Simulation summary

Within MACE-MPA-0 (machine-learned potential), SbInSe3 (R3c, #161) is found to have an elastic constant C11 of 33.92 GPa, an elastic constant C12 of 29.28 GPa, an elastic constant C13 of 14.29 GPa, an elastic constant C33 of 40.43 GPa and an elastic constant C44 of 3.18 GPa. Within SOGGA, ZnAgLaSb2 (P3m1, #156) (remark: doubtful: the cell is unstable against strain in DFT) is found to have an elastic constant C11 of 106.9 GPa, an elastic constant C12 of 48.71 GPa, an elastic constant C13 of 45.54 GPa, an elastic constant C33 of 93.82 GPa and an elastic constant C44 of -44.25 GPa. Within DFT-LDA, CaSnP2 (I-42d) (remark: doubtful: the cell is unstable against strain in DFT) is found to have an elastic constant C11 of 125.0 GPa, an elastic constant C12 of 50.27 GPa, an elastic constant C13 of 37.46 GPa, an elastic constant C33 of 31.77 GPa and an elastic constant C44 of 17.04 GPa. SrK2SiO4 (I-42m, #121) was studied in SOGGA11 (remark: doubtful: the cell is unstable against strain in DFT), where its elastic constant C11 equals 51.40 GPa, its elastic constant C12 equals 11.06 GPa, its elastic constant C13 equals 13.12 GPa, its elastic constant C33 equals 142.5 GPa and its elastic constant C44 equals -4.57 GPa.